Calculated properties

At the DD-r2SCAN level, Ga on Al's site next to a vacancy of O in alpha-Al2O3 (space group R-3c) (net spin 0 μB at charge +2 and 1 μB at charge +1, in a metastable form at charge +2) (remark: one charge is never the lowest (negative U)) shows a mass-weighted structural difference ΔQ = (Σ m$_i$ ΔR_i²)^½ between charge states +2 and +1 of 2.80 amu^½ Å and a largest atomic displacement between the +2 and +1 charge states of 0.29 Å.
According to hybrid DFT (HSE06), a defect pair of S incorporated on the O sublattice and a Ga monovacancy in monoclinic gallium oxide (Ga site: 4-fold O coordination, mean distance 1.84 Å, O site: 3-fold Ga coordination, mean distance 1.91 Å, net moment 0 μB (q = -1) and 1 μB (q = -2), metastable geometry for q = -1) (remark: the same atoms are lower as another defect; one charge is never the lowest (negative U)) has a mass-weighted structural difference ΔQ = (Σ m$_i$ ΔR_i²)^½ between charge states -1 and -2 of 4.98 amu^½ Å and a largest atomic displacement between the -1 and -2 charge states of 0.77 Å.
At the DD-r2SCAN level, a defect pair of a Ga antisite on the Zn site and a Zn antisite on the Ga site in InGaZnO$_4$ (IGZO) (space group P2/m) (ordered-cation model, N↑ − N↓ equivalent to 1 μB at q = +1 and 0 μB at q = 0, q = +1 not in its lowest-energy configuration but a metastable one) shows a mass-weighted structural difference ΔQ = (Σ m$_i$ ΔR_i²)^½ between charge states +1 and 0 of 3.27 amu^½ Å and a largest atomic displacement between the +1 and 0 charge states of 0.18 Å.
According to hybrid DFT (HSE06), an O vacancy near the amorphous SiO$_2$/β-Ga$_2$O$_3$($\bar{2}$01) interface (2.9 Å into the β-Ga$_2$O$_3$ layer from interface 1, site with 4 gallium neighbours) (remark: one site in one model; not converged with the cell's size; this method missed its lab check; includes rebonding) has a mass-weighted atomic displacement on charge capture or emission, ΔQ (0/-2) of 13.7 amu^½ Å.
According to hybrid DFT (HSE06), an interstitial O atom near the interface of an Al$_2$O$_3$ layer on Si(001) (0.5 Å into the amorphous Al2O3 from interface 2, the lower (001) face of Si against Al2O3, bonded to 2 Si at charge 0, bonded to 3 Al at charge -2) (remark: one site in one model; includes a wider rearrangement of the stack; the defect moves or rebonds away from this site; not converged with the cell's size; its depth differs with its charge; this method missed its lab check; includes rebonding) has a mass-weighted atomic displacement on charge capture or emission, ΔQ (0/-2) of 23.3 amu^½ Å.
At the DFT (r2SCAN) level, a defect pair of Y incorporated on the Zr sublattice and the H interstitial in HfZrO$_4$ (HZO) (space group Pc) (total spin moment of 0 μB in the 0 charge state and 1 μB in the -1 charge state) (remark: one charge is never the lowest (negative U); one charge would lose its carrier to a band) shows a mass-weighted structural difference ΔQ = (Σ m$_i$ ΔR_i²)^½ between charge states 0 and -1 of 1.95 amu^½ Å and a largest atomic displacement between the 0 and -1 charge states of 0.47 Å.
At the HISS level, a defect pair of Be incorporated on the Si sublattice and Cl incorporated on the C sublattice in 4H-silicon carbide (hk pair with h on the C sublattice and k on the Si sublattice, net magnetic moment 1 μB when the charge is 0 and 0 μB when it is -1) (remark: depends on the cell's size) shows a mass-weighted structural difference ΔQ = (Σ m$_i$ ΔR_i²)^½ between charge states 0 and -1 of 1.04 amu^½ Å and a largest atomic displacement between the 0 and -1 charge states of 0.13 Å.
According to HISS, a defect pair of C incorporated on the O sublattice and La incorporated on the Hf sublattice in baddeleyite-type hafnium oxide (O site, CN = 4 (Hf), d$_{avg}$ = 2.20 Å, M = 0 μB (q = -1), 1 μB (q = -2), metastable at q = -2) has a mass-weighted structural difference ΔQ = (Σ m$_i$ ΔR_i²)^½ between charge states -1 and -2 of 5.67 amu^½ Å and a largest atomic displacement between the -1 and -2 charge states of 0.53 Å.
According to hybrid DFT (HSE06), a defect pair of a substitutional C atom and the Na interstitial in diamond cubic silicon (space group Fd$\bar{3}$m) (total spin moment of 1 μB in the 0 charge state and 0 μB in the -1 charge state) (remark: one charge is never the lowest (negative U); the pair isn't bound at some charges) has a mass-weighted structural difference ΔQ = (Σ m$_i$ ΔR_i²)^½ between charge states 0 and -1 of 3.53 amu^½ Å and a largest atomic displacement between the 0 and -1 charge states of 0.57 Å.
At the DD-r2SCAN level, Mg on Si's site next to a vacancy of O in alpha-quartz SiO2 (space group P3221) (net spin 0 μB at charge 0 and 1 μB at charge -1, in a metastable form at charge -1) shows a mass-weighted structural difference ΔQ = (Σ m$_i$ ΔR_i²)^½ between charge states 0 and -1 of 11.05 amu^½ Å and a largest atomic displacement between the 0 and -1 charge states of 1.00 Å.
At the DFT (r2SCAN) level, Ni incorporated on the Ti sublattice in antiferrodistortive strontium titanate (total spin moment of 1 μB in the -1 charge state and 2 μB in the -2 charge state) (remark: one charge is never the lowest (negative U); depends on the cell's size; may include a distortion of the host itself) shows a mass-weighted structural difference ΔQ = (Σ m$_i$ ΔR_i²)^½ between charge states -1 and -2 of 2.31 amu^½ Å and a largest atomic displacement between the -1 and -2 charge states of 0.16 Å.
According to hybrid DFT (HSE06), interstitial-type O defect near the boundary of non-crystalline HfO$_2$ on non-crystalline In$_3$GaZn$_2$O$_8$ (defect bonded to 2 In and 2 Zn at q = +2 and to 3 In and 1 Zn at q = -2, located in amorphous In$_3$GaZn$_2$O$_8$ 4.3 Å from interface 2) (remark: one site in one model; a metastable level; the glass itself may hold the carrier; includes a wider rearrangement of the stack; not converged with the cell's size; this method missed its lab check; includes rebonding) has a mass-weighted atomic displacement on charge capture or emission, ΔQ (0/-1) of 19.2 amu^½ Å.